First-principles data

1. HfWTe₂S₂ in #8: DFT-LDA (remark: doubtful: it includes the strain energy of another functional's geometry) ΔE_f -0.74 eV/atom
2. Y₃La₃PSb₅ in #1: GGA-PBEsol ΔE_f -1.26 eV/atom
3. W₄TaS₈Se₂ in #8: r2SCAN+D3(BJ) ΔE_f -0.97 eV/atom
4. Bi₃SbSe₆ in #11: MACE-MPA-0 (machine-learned potential) ΔE_f -0.36 eV/atom